DFT results

pristine rutile SnO₂(110), surface O atom (bonded to 3 Sn, and to Hf of the adsorbate; 1.3 Å below the adsorbate-free surface's top heavy atom) beside the adsorbed product of the step HfCl4 → HfCl3* + Cl*, adsorbed at an areal density of 0.78/nm² by HSE06 ΔSCF on r²SCAN+rVV10 geometries (remark: its lab check passed, but had no case like this; the product may have lower forms) -> core-level O 1s binding energy (from the vacuum level of the adsorbate-free surface, calibrated to one measured line) 537.50 eV, core-level O 1s binding-energy shift (relative to the substrate's own line) 0.50 eV
carbon as an impurity at the asymmetrical 22° (10 9̄ 1̄ 7)//(5 1̄1 6 7) boundary in h.c.p. ruthenium, energetically lowest configuration sampled, 6.75 solute atoms per square nanometre by r2SCAN -> shortest C-Ru distance 1.95 Å, mean Bader charge of the C solute atoms -0.79 e, mean Voronoi volume of the C solute atoms 9.8 Å³
Cr–As pair (neutral atoms, isolated), zero of energy at infinitely separated atoms, lowest electronic state obtained by scalar-relativistic Hartree-Fock (remark: not checked against measurements) -> interaction energy (2 Å apart) 1.632 eV, interaction energy (2.2 Å apart) 0.382 eV
dissociative electron attachment to gas-phase TiCl(NH₂)₃ yielding Ti(NH₂)₃⁻ + Cl by ωB97M-V//ωB97X-D3(BJ) (remark: not checked against measurements; a ground state's spin is unsure; spin-contaminated) -> thermochemical threshold energy at 0 K 4.52 eV
Si₀.₅Ge₀.₅(100)-(2×1) slab with every dimer atom bonded to a single H, etch step (*Ge)2(*SiH)GeH + CH3(g) → (*Ge)2(*SiH)Ge• + CH4(g) (CH3• taking H), surface unit cell of 1.22 nm² by r²SCAN+rVV10 (remark: one random arrangement of the alloy) -> zero-point correction to the adsorption energy before reaction 0.04 eV, zero-point correction to the reaction energy (from the separated reactants to the separated products) 0.20 eV
3-atom Au cluster on the bare MgO(100) surface, most stable isomer not lying flat on the surface by r²SCAN+rVV10 -> shortest Au-Au distance within the cluster 2.55 Å, shortest distance to a surface O atom 2.23 Å, net Bader charge on the cluster -0.49 e, net Hirshfeld spin moment on the cluster 0.7 μB, adhesion energy against the free cluster frozen in this shape (positive if bound) 2.61 eV
Sb in place of one Cu atom 1.8 Å below the Cu(100) surface by r²SCAN+rVV10 on rescaled rev-vdW-DF2 geometries (remark: the same calculation in rev-vdW-DF2 missed its lab check on pure metals; metastable, as a structure with a displaced host atom lies lower) -> substitution energy (Sb taken from gaseous SbH3 minus 3/2 H2, Cu returned to solid Cu) -0.49 eV, segregation energy (from the like site 5.4 Å deep, negative if this site is favored) 0.23 eV
Mo(C₂H₅)Br₃(ads) → Mo(C₂H₄)Br₃(ads) + H(ads) on the Mo(110) surface by rev-vdW-DF2 (remark: this method puts whole depositions too far uphill) -> reaction energy (each species adsorbed separately) -0.81 eV
amorphous Al3O3N by r²SCAN+rVV10 (remark: a learned potential made the glass) -> density 3.19 g/cm³
gas-phase dissociative ionization e⁻ + Zr(CH2tBu)Cl3 → Zr(CH2tBu)Cl2 + Cl⁺ + 2 e⁻ by r²SCAN-D4//ωB97X-D3(BJ) (remark: not checked against measurements) -> thermochemical threshold energy at 0 K 18.16 eV
indium zinc oxide (amorphous, 1 In per 3 Zn), Zn atom (bonded to 4 O; 3.50 Å from the defect) at an O vacancy holding one H (charge +1; as H on metal; the missing O was bonded to 1 In and 3 Zn; nearest metals In at 1.9 Å, Zn at 2.0 Å, Zn at 2.0 Å, Zn at 2.3 Å and Zn at 3.4 Å) by LAK on r²SCAN geometries (remark: such values missed their lab check; a learned potential made the glass; includes a lasting rearrangement of the glass; the sign means little, as η is near 1) -> quadrupole coupling C_Q of ⁶⁷Zn 10.1 MHz
charge-compensated La/Al co-doped polar orthorhombic Hf₀.₅Zr₀.₅O₂ (Pca2_1) with La on 3.12% and Al on 3.12% of cation sites and vacancies on 1.56% of O sites, cell and ions relaxed to zero stress, single Hf₁₅Zr₁₅LaAlO₆₃ SQS cell by LDA (remark: not checked against measurements) -> mean optical permittivity 5.29
amorphous WO3 with 4.1 OH per nm² (a model of tungsten's native oxide), carrying the product of O-H* + MoO2Cl2 → O-MoO2Cl* + HCl, reaction MoO2Cl* + H2 → (MoO2Cl·H2)* (with its H-H bond parted), 1.46 nm² cell by rev-vdW-DF2//r²SCAN+rVV10 (remark: not checked against measurements; a spin crossing wasn't calculated; one patch of a glass that a learned potential made; the path was followed in a higher electronic state; the precursor's own reaction is doubtful) -> activation barrier (from the adsorbed state) 1.68 eV, transition-state energy (relative to the separated reactants) 1.65 eV
a free-standing (001) film of 2 cation layers cut from tetragonal (P42/nmc) ZrO2, indexed on a 3.6 × 3.6 × 5.2 Å cell, in-plane lattice relaxed, with areas as cut, bare by r²SCAN+rVV10 (remark: not checked against measurements) -> mean bond length in cation layer 1 (counted from the surface, mean of both faces) 2.057 Å
gaseous SiMe2(NEt2)⁻, singlet, anion of: (diethylamido)dimethylsilicon by ωB97X-D3(BJ) -> Si-C distance (center to ligand) 1.948 Å, Si-N distance 1.816 Å, C-Si-C angle 96 degrees, smallest C-Si-N angle 100 degrees, largest C-Si-N angle 102 degrees
IGZO (P2/m, No. 10), V_O, ordered cation arrangement, at the O site with 1 Ga and 3 In nearest neighbours, mean distance 2.15 Å, net magnetization 0 μB in charge state +2 and 1 μB in charge state +1, metastable structure in charge state +1 by HISS (remark: one charge is never the lowest (negative U); from an extrapolated curve; such barriers missed their lab check, and real ones can be far lower) -> classical capture barrier from the configuration-coordinate curves (electron capture at charge +2) 0.06 eV, Marcus capture barrier (electron capture at charge +2) 0.07 eV, Marcus capture barrier (hole capture at charge +1) 1.51 eV
wurtzite zinc oxide, N_O-Si_Zn pair, charge +1, atom: O with 1 Si at 1.69 Å and 3 Zn at 2.09 to 2.14 Å, 1.7 Å from the defect by HSE06 ΔSCF on r²SCAN geometries (remark: such values missed their lab check) -> core-level O 1s binding-energy shift (relative to the perfect crystal) 1.60 eV
alpha-alumina, Fe_Al, charge -2, spin 3/2, about C3 symmetry, nucleus: O with 3 Al at 1.78 to 1.89 Å and 1 Fe at 2.29 Å, 2.29 Å from the atom with the most spin, mean of 3 alike by r²SCAN on HSE06 geometries -> quadrupole coupling eQVzz/h of ¹⁷O 2.62 MHz, net spin on the atom (in its Voronoi cell) 0.032 electrons
Nb-N bond-breaking reaction in wet etching of an oxidized niobium nitride surface (modeled as the cluster NbO(OH)₂-NHNbO(OH)₂) by aqueous H₃PO₄, 3 additional explicit waters, etchant concentration 1 mol/L, via initial coordination of the entering group to the metal by LC-ωPBE-D3(BJ)/SMD//B3LYP-D4 (remark: this method missed its lab check; another path, with a much lower barrier, may be taken instead; the metal has fewer neighbors than in many solids, so may react far more easily than its film; the metal may hold too few waters; ωB97M-V's barriers on metals are below measured ones; forms with a further bridge, which can be much lower, were left out) -> Gibbs energy barrier at 25 °C (largest rise from the reactants or any minimum reached first) 21.5 kJ/mol, log10 of the Eyring rate per bond in s⁻¹ (25 °C, 1 mol/L of etchant) 9.0
gas-phase reaction MoOCl4 + SiH4 → Mo(O)HCl3 + SiH3Cl by CCSD(T)//PBE0-D3(BJ) (remark: not checked against measurements) -> activation enthalpy at 298 K (one step, from separated reactants) 72.6 kJ/mol
gas-phase reaction Cu2(Me-amd)2 → 2 Cu(Me-amd), Me-amd: N,N'-dimethylacetamidinate by rev-vdW-DF2//PBE0-D3(BJ) (remark: not checked against measurements) -> dissociation enthalpy at 298 K 424.2 kJ/mol
polar o-phase of Hf₀.₅Zr₀.₅O₂ (Pca2₁), Hf₁₆Zr₁₆O₆₄ SQS (one configuration), (111) film strained biaxially by +2%, collective polarization reversal, o-t-o path by HSE06 on r²SCAN+rVV10 geometries (remark: not checked against measurements) -> switching barrier 46.2 meV per formula unit
4H-SiC (P63mc), Cl on C's site, 4H polytype, hexagonal (h) C site, charge +3 by HSE06 (remark: from a small supercell, whose images affect the defect strongly) -> distance from Cl to Si (the 3 nearest Si) 2.25 Å, stretching force constant between Cl and Si (the 3 nearest Si) 3.3 eV/Å², distance from Cl to Si (the 4th nearest Si) 2.29 Å, stretching force constant between Cl and Si (the 4th nearest Si) 2.6 eV/Å²
the gas-phase dissociative ionization e⁻ + SeHCl → SeCl + H⁺ + 2 e⁻ by r²SCAN-D4//ωB97X-D3(BJ) (remark: not checked against measurements) -> thermochemical threshold energy at 0 K 16.54 eV